| formula | symmetry | method | magnetic moment [μB per atom] |
|---|---|---|---|
| KBaAg₂Te₄ | I4mm, #107 | r2SCAN+rVV10 | 0.00 |
| ScRu₂Al | P4/mmm, #123 | DFT-r2SCAN | 0.00 |
| Bi₁₄MoO₂₄ | P1, #1 | DFT-HSE06 | 0.00 |
| LaCu₂Sn₂ | P4/nmm, #129 | DFT-r2SCAN | 0.00 |
| Mg4GeN4 | P-1 | DFT-r2SCAN | 0.00 |
| Th₂Au₃Al₄Si₂ | Cmmm, #65 | DFT-r2SCAN | 0.00 |
| Y4In2N | I4/mmm | DFT-r2SCAN | 0.00 |
| CuMnTeO₆ | Pc, #7 | r2SCAN+U | 0.22 |